Computed values

crystal; symmetry; case; theory; ΔE_sub [eV]
chalcopyrite cadmium germanium arsenide; I-42d; Ag_Cd center, 1 in every 10 substituted; r2SCAN+rVV10; 1.1